formula	symmetry	case	functional	remark	result	observed
wurtzite ZnSe	P63mc	(11-20)-oriented surface, slab thickness = 7.9 Å	DFT-PBEsol	-	ionization potential 5.86 eV	ZnSe (phase not stated): ionisation energy 6.82 eV (photothreshold)
intermetallic PdZnAl4	I222	neutral vacant palladium site (Va_Pd), (100)-oriented, in-plane biaxial strain of -1.2%, supercell size 24 atoms	AM05	-	density of states within about 0.4 eV of the Fermi level 0.356 states/eV per atom	-
calcium lead sulfide (CaPbS2)	R-3m	bismuth substituting for calcium (Bi_Ca), site fraction 1/7	MACE-MPA-0 (machine-learned potential)	-	substitution energy 4.09 eV	-
vanadium boride (VB2)	Cmmm	-	DFT (LDA)	-	density of states within about 0.4 eV of the Fermi level 0.386 states/eV per atom	-
wurtzite MgO	-	(11-20)-oriented surface, slab thickness = 8.3 Å	DFT-PBEsol	-	ionization potential 5.65 eV	MgO (Fm-3m): ionisation energy 6.7 eV (MIES)
ordered Sn0.25Si0.25Ge0.5	R3m	neutral vacant tin site (Va_Sn), 28-atom host supercell	DFT-PBE	-	density of states within about 0.4 eV of the Fermi level 0.251 states/eV per atom	-
Ni6GeSi	P4/mmm	-	DFT-PBEsol	doubtful	density of states within about 0.4 eV of the Fermi level 0.567 states/eV per atom	-
zirconium hafnium titanium oxide (Zr2HfTiO8)	P1	-	DFT (LDA)	-	volume 10.8 Å³ per atom	-